According to PET-MAD-S 1.6 (machine-learned potential), SnSi7C8 in #160 (biaxially strained by -1% in the (0001) plane) has a volume of 10.9 Å3/atom.